First-principles data

monoclinic Ca4Au5Ge3 (Pm); DFT-r2SCAN; intermediate principal plasma energy normalized to the largest: 0.91; integrated solar absorptance A_sol of an optically flat surface: 46 %; T_vis (daylight, 10 nm thick film): 29 %; plasmonic quality factor −ε1/ε2 at 633 nm: 0.00; reflectance (633 nm): 46 %; 633 nm reflectivity contrast between light polarizations: 8 points
monoclinic Zr2PtSi2 (C2/m); DFT-r2SCAN; intermediate principal plasma energy normalized to the largest: 0.89; integrated solar absorptance A_sol of an optically flat surface: 47 %; T_vis (daylight, 10 nm thick film): 24 %; plasmonic quality factor −ε1/ε2 at 633 nm: 0.00; reflectance (633 nm): 51 %; 633 nm reflectivity contrast between light polarizations: 9 points
rhombohedral TmTaC2 (R-3m); DFT-r2SCAN; intermediate principal plasma energy normalized to the largest: 0.98; integrated solar absorptance A_sol of an optically flat surface: 50 %; T_vis (daylight, 200 nm thick film): 0.00 %; plasmonic quality factor −ε1/ε2 at 555 nm: 0.00; reflectance (555 nm): 47 %; 555 nm reflectivity contrast between light polarizations: 6 points
monoclinic Au2TeS2 (C2/m); r2SCAN+rVV10; intermediate principal plasma energy normalized to the largest: 0.95; integrated solar absorptance A_sol of an optically flat surface: 44 %; T_vis (daylight, 200 nm thick film): 0.00 %; plasmonic quality factor −ε1/ε2 at 555 nm: 0.08; reflectance (555 nm): 51 %; 555 nm reflectivity contrast between light polarizations: 33 points
Sc4CoZn3 (P4/mmm); DFT-r2SCAN; intermediate principal plasma energy normalized to the largest: 1; integrated solar absorptance A_sol of an optically flat surface: 48 %; T_vis (daylight, 200 nm thick film): 0.00 %; plasmonic quality factor −ε1/ε2 at 555 nm: 0.00; reflectance (555 nm): 43 %; 555 nm reflectivity contrast between light polarizations: 0 points
trigonal La9Co2Pb3 (P-3m1); DFT-r2SCAN; intermediate principal plasma energy normalized to the largest: 0.76; integrated solar absorptance A_sol of an optically flat surface: 44 %; T_vis (daylight, 200 nm thick film): 0.00 %; plasmonic quality factor −ε1/ε2 at 555 nm: 0.00; reflectance (555 nm): 47 %; 555 nm reflectivity contrast between light polarizations: 0 points
PaRhAl5 (P4/mmm); DFT-r2SCAN; intermediate principal plasma energy normalized to the largest: 1; integrated solar absorptance A_sol of an optically flat surface: 43 %; T_vis (daylight, 200 nm thick film): 0.00 %; plasmonic quality factor −ε1/ε2 at 555 nm: 0.03; reflectance (555 nm): 54 %; 555 nm reflectivity contrast between light polarizations: 9 points
orthorhombic YGe3 (Cmcm); DFT-r2SCAN; intermediate principal plasma energy normalized to the largest: 0.96; integrated solar absorptance A_sol of an optically flat surface: 35 %; T_vis (daylight, 10 nm thick film): 26.1 %; plasmonic quality factor −ε1/ε2 at 555 nm: 0.38; reflectance (555 nm): 63 %; 555 nm reflectivity contrast between light polarizations: 28 points
TaNbC2 (C2/m); DFT-r2SCAN; intermediate principal plasma energy normalized to the largest: 0.98; integrated solar absorptance A_sol of an optically flat surface: 35 %; T_vis (daylight, 10 nm thick film): 44 %; plasmonic quality factor −ε1/ε2 at 633 nm: 0.63; reflectance (633 nm): 58 %; 633 nm reflectivity contrast between light polarizations: 1 points
tetragonal Fe4CoAl (P4/mmm); DFT-r2SCAN; intermediate principal plasma energy normalized to the largest: 0.99; integrated solar absorptance A_sol of an optically flat surface: 38 %; T_vis (daylight, 10 nm thick film): 25 %; plasmonic quality factor −ε1/ε2 at 633 nm: 0.15; reflectance (633 nm): 55 %; 633 nm reflectivity contrast between light polarizations: 3 points
orthorhombic ordered V5Ge1.5Si1.5 (Fmm2); DFT-r2SCAN; intermediate principal plasma energy normalized to the largest: 1; integrated solar absorptance A_sol of an optically flat surface: 43 %; T_vis (daylight, 10 nm thick film): 20 %; plasmonic quality factor −ε1/ε2 at 800 nm: 0.00; reflectance (800 nm): 58 %; 800 nm reflectivity contrast between light polarizations: 3 points
hexagonal LaPd6Sn4 (P-6m2); DFT-r2SCAN; intermediate principal plasma energy normalized to the largest: 0.82; integrated solar absorptance A_sol of an optically flat surface: 42 %; T_vis (daylight, 10 nm thick film): 29 %; plasmonic quality factor −ε1/ε2 at 633 nm: 0.04; reflectance (633 nm): 52 %; 633 nm reflectivity contrast between light polarizations: 10 points
cubic Co2TaAl (Fm-3m); DFT-r2SCAN; intermediate principal plasma energy normalized to the largest: 1; integrated solar absorptance A_sol of an optically flat surface: 54 %; T_vis (daylight, 10 nm thick film): 20 %; plasmonic quality factor −ε1/ε2 at 633 nm: 0.00; reflectance (633 nm): 44 %; 633 nm reflectivity contrast between light polarizations: 0 points
monoclinic Pd6Ag3Sb (C2/m); DFT-r2SCAN; intermediate principal plasma energy normalized to the largest: 0.81; integrated solar absorptance A_sol of an optically flat surface: 35 %; T_vis (daylight, 10 nm thick film): 26 %; plasmonic quality factor −ε1/ε2 at 633 nm: 0.45; reflectance (633 nm): 63 %; 633 nm reflectivity contrast between light polarizations: 2 points
tetragonal Ta5Sb4 (I4/m); DFT-r2SCAN; intermediate principal plasma energy normalized to the largest: 0.88; integrated solar absorptance A_sol of an optically flat surface: 46 %; T_vis (daylight, 200 nm thick film): 0.00 %; plasmonic quality factor −ε1/ε2 at 555 nm: 0.00; reflectance (555 nm): 48 %; 555 nm reflectivity contrast between light polarizations: 1 points
α-Ta2C (P-3m1); DFT-r2SCAN; intermediate principal plasma energy normalized to the largest: 0.91; integrated solar absorptance A_sol of an optically flat surface: 46 %; T_vis (daylight, 10 nm thick film): 24 %; plasmonic quality factor −ε1/ε2 at 633 nm: 0.00; reflectance (633 nm): 50 %; 633 nm reflectivity contrast between light polarizations: 2 points